DFT results

formula, space group, system, theory, remark, result
monoclinic zirconia, -, "Hf–Ti defect pair (HfZr–TiZr), charge -2, spin 1, about C1 symmetry, nucleus: O with 3 Zr at 2.11 to 2.20 Å and 1 Ti at 2.26 Å, 2.26 Å from the atom with the most spin", DFT-HSE06, -, isotropic ¹⁷O hyperfine coupling a 2.02 MHz; axial ¹⁷O hyperfine coupling b (A∥ = a + 2b) -0.86 MHz; quadrupole coupling eQVzz/h of ¹⁷O -0.61 MHz; field-gradient asymmetry η 0.56; net spin on the atom (in its Voronoi cell) 0.037 electrons; net s spin on the atom (in its PAW sphere) -0.001 electrons
amorphous oxide of In and Ga in the atomic ratio 3:1, -, "O atom (bonded to 4 In; 2.85 Å from the defect) at an O vacancy (charge 0; the missing O was bonded to 4 In; nearest metals In at 1.5 Å, In at 2.2 Å, In at 2.2 Å, In at 2.5 Å and In at 3.7 Å)", DFT-r2SCAN, not checked against measurements; a learned potential made the glass; with the core hole its sign may differ, initial-state O 1s binding-energy shift (relative to its element's mean in the defect-free film) 0.59 eV; initial-state O 1s binding-energy shift (relative to the same atom without the defect) 0.30 eV
Ga2O3 with an amorphous structure, -, "O atom (neighbours Ga at 1.86 Å (which has 4 O), Ga at 1.86 Å (4 O), Ga at 1.93 Å (4 O)), defect-free, quenched sample 6, 1 eV broadening, energy scale calibrated to ZnO's measured peak", LAK with a full core hole on r2SCAN geometries, not checked against measurements; a learned potential made the glass, peak cross-section of the O K-edge absorption (1st of 2 peaks) 1.35 Mb; peak cross-section of the O K-edge absorption (2nd of 2 peaks) 1.18 Mb
gaseous Cr(C12H18)(CO)3 (C12H18 has SMILES Cc1c(C)c(C)c(C)c(C)c1C), -, "from the crystal with space group Pbca, 8 formula units per primitive cell", rev-vdW-DF2, -, dipole moment 7.08 D; lowest harmonic wavenumber 30 cm-1; mean Cr-C bond length 2.090 Å
bare a-HfO2 surface, -, "surface Hf atom (bonded to 5 O, and to O of the adsorbate; 1.9 Å below the adsorbate-free surface's top heavy atom) beside reacted H2O (split into OH (on Hf) and H (on O)), coverage 0.84 per nm²", r2SCAN+rVV10, "one small patch, and a learned potential made the glass; other products may be lower", shortest bond length Hf-O 1.98 Å; longest bond length Hf-O 2.24 Å; bond length Hf-O (to the adsorbate) 2.02 Å
"initially clean monoclinic WO3(001) with 1.8 × 10¹⁴ O atoms per cm² replaced, each by 2 Cl atoms", -, 1.08 nm² cell, r2SCAN+rVV10, -, mean Bader charge before the modification (surface W bonded to 1 Cl of the added atoms) 3.12 e; mean Bader charge after the modification (surface W bonded to 1 Cl of the added atoms) 3.08 e; mean length of the intact back bonds to O before the modification (surface W bonded to 1 Cl of the added atoms) 1.929 Å; mean length of the intact back bonds to O after the modification (surface W bonded to 1 Cl of the added atoms) 1.915 Å
amorphous In-Ga-Zn oxide (In:Ga:Zn = 1:3:2), -, "O atom (bonded to 1 Ga and 3 Zn at 1.89 to 2.35 Å), defect-free, quenched sample 6", r2SCAN with semicore states, such values missed their lab check; a learned potential made the glass, quadrupole coupling C_Q of ¹⁷O 3.44 MHz
wurtzite GaN with Be on 4.17% of the cation sites and Ti on 4.17% of the cation sites, -, "stress-free, one quasi-random Ga44Be2Ti2N48 cell, lowest unconstrained path found for polarization reversal in 48 formula units", r2SCAN+rVV10, not checked against measurements, switching barrier 113.9 meV per formula unit
HZO (HfZrO4), No. 7, "Ta–O defect pair (Ta_Hf–O_i), polar orthorhombic phase, Hf and Zr in alternate (001) planes, charge -2, spin 1/2, about C1 symmetry, nucleus: Zr with 7 O at 2.03 to 2.30 Å, 3.42 Å from the atom with the most spin", DD-PBE0 on HSE06 geometries, -, net spin on the atom (in its Voronoi cell) 0.009 electrons
germanium (Ge), No. 227, "periodically ordered alloy containing 1 Pb_Ge per 16 Ge lattice sites, neutral Ge15Pb cell of symmetry F-43m, in shear on (111) along [11-2], other stresses relaxed", DFT-r2SCAN, -, true shear stress (at 1.4% shear strain) 0.56 GPa; true shear stress (at 3.5% shear strain) 1.35 GPa; true shear stress (at 7% shear strain) 2.51 GPa; true shear stress (at 10.5% shear strain) 3.47 GPa; true shear stress (at 14% shear strain) 4.18 GPa; true shear stress (at 17.5% shear strain) 4.74 GPa
wurtzite gallium nitride, -, "Fe–N defect pair (Fe_Ga–N_i), net spin 4 μB at charge 0 and 3 μB at charge -1", DFT-HSE06, such energies were too low in their lab check, vertical emission energy if radiative (electron capture at charge 0) 0.14 eV; vertical photoionization energy (electron release from charge -1) 1.10 eV; vertical emission energy if radiative (hole capture at charge -1) 2.11 eV; vertical photoionization energy (hole release from charge 0) 3.08 eV
dinickel silicide (Ni2Si), No. 62, "vacancy-mediated migration of Cd, on Ni's site, paired with a vacancy of Ni, axes b < a < c, rich limits set by the pure elements or spontaneous vacancies, ignoring other compounds", RPBE on r2SCAN geometries, the same calculation in r2SCAN missed its lab check; diffusion in real samples may be far faster, activation energy of diffusion with equilibrium vacancies (Ni-rich) 2.06 eV; activation energy of diffusion with equilibrium vacancies (Si-rich) 1.29 eV
a Ge dangling bond (backed by two Si and one Ge) near the interface of SiO2 on relaxed Si0.5Ge0.5(001), -, "1.4 Å into the Si0.5Ge0.5 from interface 1, total charge 0, reaction: Ge-F + H2O → Ge-OH + HF", RPBE + transition-state theory with a kT/h prefactor, one path at one site in one model; not checked against measurements, log10 of the zero-point-corrected forward rate per second (at 125 °C) 1.5; log10 of the zero-point-corrected forward rate per second (at 400 °C) 6.4; log10 of the zero-point-corrected reverse rate per second (at 125 °C) 4.2; log10 of the zero-point-corrected reverse rate per second (at 400 °C) 8.0
w-aluminum nitride, -, "Ge–vacancy defect pair (GeAl–VN), net spin 1 μB at charge -1 and 0 μB at charge -2, in a metastable form at charge -1", DFT-r2SCAN, one charge is never the lowest (negative U); this method missed its lab check, transition level above valence band (-1/-2) 3.64 eV; transition level below conduction band (-1/-2) 1.27 eV
"fluorinated wurtzite ZnO(10-10), with 11.9 F per nm²", -, "ligand transfer F* + BF2Cl → Cl* + BF3, which hands Cl to a top Zn atom (originally bonded to 4 F and 1 O), 1.34 nm² cell", ωB97M-V//r2SCAN+rVV10, "not checked against measurements; the surface is metastable, as it has a lower form", "adsorption energy before reaction (negative if bound) -1.01 eV; reaction energy (from the separated reactants to the separated products) -1.17 eV; reaction energy (from the separated reactants to the adsorbed products, before desorption) -2.03 eV; desorption energy of the gaseous product 0.86 eV"
isolated Mg adatom on the bare TaC(100) surface, -, -, r2SCAN+rVV10, this method missed its lab check on barriers, hopping diffusion barrier in the easiest direction 0.272 eV
isolated cobalt adatom on the (111) surface of silver subjected to 1.5% tensile biaxial strain, -, -, RPBE, the same calculation in r2SCAN+rVV10 missed its lab check on metal adatoms, adsorption energy from the free atom (negative if bound) -1.894 eV
reaction TiCp2* → Ti(cyclo[CCHCHCHCH])(Cp)* + H* on Si/Ti-terminated Ti5Si3(0001), -, -, harmonic transition-state theory on rev-vdW-DF2, "this method missed its lab check on barriers; the program warned about an electronic state; an adsorbate's ring lies on the surface, and has nearly left its metal", "log10 of the backward rate constant in s⁻¹ (300 °C, per site at unit coverages) -4.0"
SiI3N(C(CH3)(NCH3))(CH3)* → SiI2N(C(CH3)(NCH3))(CH3)* + I* on the Co/Si-terminated CoSi2(110) surface, -, -, harmonic transition-state theory on RPBE//rev-vdW-DF2, "a lower, chelated state may have been missed; the saddle has no imaginary mode on a rigid slab; DFT didn't follow the whole path; the reactant is unbound in this method, so this means little", log10 of the forward rate constant in s⁻¹ (200 °C) 11.5; log10 of the forward rate constant in s⁻¹ (300 °C) 11.7; log10 of the forward rate constant in s⁻¹ (400 °C) 11.8
transition state of the gas-phase abstraction Ti(CH3CH(CH3)O)4 + CH3 → Ti(CH3CH(CH2)O)(CH3CH(CH3)O)3 + CH4, -, doublet path, ωB97X-D3(BJ), -, C-H distance (breaking bond) 1.34 Å; C-H Mayer bond order (breaking bond) 0.51; C-H distance (forming bond) 1.36 Å; C-H Mayer bond order (forming bond) 0.54
amorphous Hf2Si2O5N2, -, "reaction Si-O + HCl → Si-Cl + H-O of one molecule with one Si-O bond, at one 1.61 Å bond picked for a low transition state, with the attacked Si bonded to 3 O and 1 N, and the leaving O to 2 Si at an angle of 176° to the bond", transition-state theory on r2SCAN+rVV10, "not checked against measurements; a learned potential made the glass; may be several orders of magnitude too high; the search is unsure in glasses with a metal; includes the molecule's move from another atom, where it may react more easily; the attacked bond doesn't fully break; a higher saddle may lie on the way; no tunnelling or back reaction", "log10 of the rate constant in s⁻¹ (once the molecule is beside the bond, 25 °C) 0.3"
diamond cubic Si, Fd-3m, "Au on Si's site next to Ge on Si's site, charge 0, spin 3/2, about C3v symmetry, nucleus: Si with 4 Si at 2.36 Å, 5.94 Å from the atom with the most spin, mean of 6 alike", DFT-HSE06, the ground state is unsure; the isotropic part lacks core polarization, principal ²⁹Si hyperfine value (smallest in size) -5.70 MHz; principal ²⁹Si hyperfine value (middle in size) -5.87 MHz; principal ²⁹Si hyperfine value (largest in size) -10.4 MHz
amorphous In-Ga-Zn oxide (In:Ga:Zn = 1:2:1), -, "In atom (bonded to 6 O; 3.66 Å from the defect) at interstitial H (charge -1; as a hydroxyl; nearest metals Zn at 2.2 Å, Ga at 2.2 Å, In at 2.7 Å, Zn at 2.8 Å and Ga at 3.1 Å)", LAK on r2SCAN geometries, "such values missed their lab check, which had only other elements; a learned potential made the glass; metals trap two of the electrons, and in HSE06 such forms are almost never as stable as charge +1", quadrupole coupling C_Q of ¹¹⁵In -108 MHz
unpassivated (110) face of rutile-structured TiO2, -, "ordered monolayer of the alcohol C12H26O (R-OH → RO* + H*, R = dodecyl, H* on a surface anion), 5.23 molecules per nm², 2 per cell", rev-vdW-DF2, "sensitive to the slab's thickness; not every molecule is bonded to the surface; protons moved, so the layer isn't quite the equation's product", number of gauche bonds in the tails 0 per cell; mean number of bonds to the surface 0.5 per molecule; bond length from the molecule's O to the surface's Ti 1.86 Å